According to r2SCAN on r2SCAN+rVV10 geometries, V_O point defect at the 180° DW on (010) in o-HfO2 (Pca2_1) (Pbca-type wall (tetragonal X_2⁻ mode changes sign, polar layers in register), net charge +1, defect at fractional position (0.25, 0.25, 0.25) of the nonpolar parent, O site with CN = 4, wall area 53 Å² per defect, wall migration by the shift-across path (O crosses the cation plane)) (remark: not checked against measurements; uncorrected for its images' field, which can attract the wall) has an E_a for the wall step through the defect, easier direction of 1.061 eV, a barrier to the wall stepping through the defect in the less favourable direction of 1.107 eV, a ΔE_barrier for the DW to pass the defect, overall, easier direction of 1.130 eV and a largest overall uphill energy for the domain wall to get past the defect, harder of the two directions of 1.131 eV.

According to DFT-PBEsol, the Ruddlesden-Popper phase Sr3Ti2O7 ((001) film, -0.5% epitaxial strain, I4/mmm structure) (remark: not checked against measurements) has an E(strained) − E(stress-free) of 7.5 meV per formula unit and a mean of the two in-plane principal stresses (tension taken as positive) of -1.6 GPa.

At the HSE06 on r2SCAN geometries level, an O atom (neighbours In at 2.13 Å (which has 5 O), In at 2.22 Å (5 O), In at 2.29 Å (5 O), In at 2.32 Å (5 O); 2.49 Å from the defect) at an O vacancy (charge +1; the missing O was bonded to 2 In and 1 Ga; nearest metals In at 1.9 Å, In at 2.0 Å, Ga at 2.8 Å, In at 3.2 Å and In at 4.0 Å) in amorphous multicomponent oxide with In, Ga and Zn cations in a mole ratio of 4:1:1 (remark: not checked against measurements; a learned potential made the glass; it may ionize in a larger cell; this form is never the stable one in HSE06) shows an isotropic hyperfine interaction constant of the ¹⁷O nucleus of -69.7 MHz, a ¹⁷O HFC tensor principal value of least magnitude of -62.8 MHz, an intermediate-magnitude ¹⁷O A-tensor principal component of -63.0 MHz and a ¹⁷O hyperfine coupling A_zz (largest-magnitude principal value) of -83.3 MHz.

At the r2SCAN+rVV10 level, Pca2₁ HfO2 with 12.5% Fe on cation sites, compensated by vacancies on 3.12% of O sites (cell and ions relaxed to zero stress, single Hf28Fe4O62 SQS cell, single-domain state, 1 along the long axis, 3 along P measured from the fluorite phase) (remark: not checked against measurements) shows a piezoelectric strain coefficient d33 of -1.6 pm/V, a piezoelectric strain coefficient d31 of -3.0 pm/V, a piezoelectric strain coefficient d32 of -1.9 pm/V, a piezoelectric strain coefficient d15 of -1.8 pm/V, a piezoelectric strain coefficient d24 of 6.1 pm/V and a d33,f of a substrate-clamped film along the c axis of -3.02 pm/V.

At the r2SCAN with HSE06 band edges level, the point defect C_Al in rhombohedral AlF3 (remark: this method missed its lab check) shows a highest thermodynamically stable charge state of 1 e and a lower end of the stable charge-state range of -3 e.

According to optB88-vdW//rev-vdW-DF2, the reaction Me-amd* → CH3NC(CH3)NCH2* + H* on Ni/Si-terminated NiSi(111) (Me-amd: N,N'-dimethylacetamidinate) (remark: not checked against measurements) has a reaction energy for separately adsorbed reactants and products of -0.12 eV.

At the r2SCAN ΔSCF on r2SCAN+rVV10 geometries level, a Cl atom (in a molecule with no bond to the surface; bonded to 2 F) of intact adsorbed ClF3 on O-precovered Ru(0001) (0.25 ML, hcp sites, 2×2) (θ = 0.99 nm⁻²) (remark: its lab check passed, but had no case like this; partly dissociated, with a bond stretched by over 18%; at best metastable, as a reacted form is lower; a charge-transfer final state, so the main line may lie higher) shows a Cl 2p3/2 binding energy (referenced to the Fermi level, calibrated to one measured line) of 200.90 eV.

According to DFT-r2SCAN, a trivalent carbon defect bonded to three silicon atoms near the interface of SiO2 on the polar faces of 4H-SiC (0.8 Å into the 4H-SiC from interface 2, the C face, (000-1), of 4H-SiC against SiO2, total charge -1, reaction: C-H + H in a bond of the channel → bare C + H2) (remark: one path at one site in one model; the bonds that change differ from those named; an end point may not be fully relaxed; the reactants have a lower arrangement; the same calculation in HSE06 missed its lab check) has an energy of the initial state relative to the neutral dangling bond alone, H2 in the gas and an electron at the conduction edge of 4H-SiC of 1.17 eV.

At the PBEsol + non-self-consistent spin-orbit coupling on rescaled r2SCAN geometries level, an unsupported (100) film with a thickness of 1.11 nm, made of W [Im-3m, cubic] (conduction along [001] at 300 K, 7 atomic planes thick) (remark: not checked against measurements; the relaxation wasn't fully converged; functionals differ widely on its moments) shows a width-normalised ballistic conductance for a chemical potential shift of -0.2 eV of 7.46 G₀/nm, a width-normalised ballistic conductance for a chemical potential shift of -0.1 eV of 8.87 G₀/nm, a width-normalised ballistic conductance for a chemical potential shift of +0.1 eV of 8.98 G₀/nm and a width-normalised ballistic conductance for a chemical potential shift of +0.2 eV of 10.4 G₀/nm.

At the r2SCAN+rVV10 level, methoxo(methyl)bis(methylcyclopentadienyl)hafnium adsorbed on a full inhibitor layer of acetic acid (bound by AcOH + NH2* → C2H3O2* + NH3; 4.3 per nm²), less one molecule per cell, on a-Si3N4 with an areal density of 4.3 per nm² for NH2 and 4.3 per nm² for NH (1.16 nm² periodic slab model) (remark: not checked against measurements; one patch of a glass that a learned potential made; the slab has a lower form) shows an adsorption energy for molecular (undissociated) adsorption, negative if favourable of -1.07 eV.

According to a collision-limit estimate on ωB97M(2)//PBE0-D3(BJ), the gas-phase reaction AlMe3(NHMe2) → AlMe3 + HNMe2 (remark: not checked against measurements) has a log10 of an upper bound on the high-pressure rate constant in s⁻¹ at 200 °C of 5.9, a log10 of an upper bound on the high-pressure rate constant in s⁻¹ at 300 °C of 8.1 and a log10 of an upper bound on the high-pressure rate constant in s⁻¹ at 400 °C of 9.6.

At the RPBE at r2SCAN's lattice level, interstitial H next to interstitial O in InGaZnO4 [P2/m] (Ga and Zn ordered in rows, charge -1, C1 but nearly Cs symmetry, local vibrational mode: the 2nd highest of 4 found about its light atoms, a bend or wag of H across its bond to O) (remark: the defect has a further local mode, which wasn't calculated) shows an ω_harm of 811 cm⁻¹.

At the r2SCAN+rVV10 level, unsupported single-layer h-BN containing one B monovacancy (V_B) with a single Ne atom on it (permeation TS) shows a largest harmonic wavenumber from the guest-only partial Hessian (sheet frozen) of 418 cm⁻¹, a harmonic wavenumber ν̃ of the 2nd highest guest mode (rigid membrane) of 383 cm⁻¹ and an imag. freq. along the path (fixed sheet) of 165 cm⁻¹.

At the ωB97M-V//r2SCAN+rVV10 level, the etch step (*O)SiF3 + CF2(g) → SiF3-CF2-*O (CF2 inserting into the Si-O back bond; once the site has reacted with 2 HF) on a-SiO2 with 4.1 OH/nm² (initial bond lengths at one Si site: Si–F 1.56, 1.57, 1.57 Å, Si–O 1.60 Å, cell area 1.45 nm²) (remark: r2SCAN+rVV10 missed its lab check on barriers; one patch of a glass that a learned potential made; one site of one small amorphous model; the surface is metastable, as it has a lower form) shows a ΔE‡ relative to the adsorbed state of 0.88 eV, a transition-state energy vs. reactants at infinite separation of 0.49 eV and a reverse activation energy of 1.15 eV.

At the CCSD(T)//ωB97X-D3(BJ) level, the gas-phase dissociation Al(SiMe3)Cl → AlCl + SiMe3 (remark: not checked against measurements) shows a bond cleavage energy at 0 K of 1.05 eV.

At the DD-PBE0 on r2SCAN+rVV10 geometries level, a (110)-stacked superlattice of MgO and BeO, both in the sodium chloride structure (layer thicknesses of 4 and 2 cation planes, stress-free P21 structure) (remark: not checked against measurements) shows a theoretical bandgap energy of 8.17 eV.